1. substitutional C on one Si site 0.6 Å below the Si-terminated C54-TiSi$_{2}$(111) surface, c > b > a cell setting: rev-vdW-DF2 (remark: this method missed its lab check on pure metals; the clean surface is partly reconstructed; a host atom moved far off its site) substitution energy (C taken from gaseous CH4 minus 2 H2, Si returned to solid Si) 2.28 eV, segregation energy (from the like site 4.4 Å deep, negative if this site is favored) -1.59 eV
2. substitutional Pt at the Si site 3.3 Å below the Ni/Si-terminated NiSi(010) surface, unit cell with b < a < c: BEEF-vdW on rescaled rev-vdW-DF2 geometries (remark: the same calculation in rev-vdW-DF2 missed its lab check on pure metals) substitution energy (Pt taken from solid Pt, Si returned to solid Si) 0.80 eV, segregation energy (from the like site 5.0 Å deep, negative if this site is favored) -0.61 eV
3. substitutional Nb at the Si site 4.4 Å below the Co/Si-terminated CoSi(100) surface: r2SCAN+rVV10 on rescaled rev-vdW-DF2 geometries (remark: the same calculation in rev-vdW-DF2 missed its lab check on pure metals; the slab may have a lower magnetic state; the clean slab may be magnetic) substitution energy (Nb taken from solid Nb, Si returned to solid Si) 1.61 eV
4. Nb in place of one Sc atom 0.2 Å below the Al/Sc-terminated Al3Sc(111) surface: RPBE on rescaled rev-vdW-DF2 geometries (remark: the same calculation in rev-vdW-DF2 missed its lab check on pure metals; run without spin, though it may be magnetic) substitution energy (Nb taken from solid Nb, Sc returned to solid Sc) 0.17 eV, segregation energy (from the like site 4.9 Å deep, negative if this site is favored) -0.30 eV